{"compound": "CHCCH adsorbed on the Mo (111) facet", "method": "rev-vdW-DF2", "minimum adsorbate–surface C–Mo distance [Å]": 2.18, "intramolecular C–H bond length of the adsorbed species [Å]": 1.10, "carbon–carbon bond length in the adsorbate [Å]": 1.44}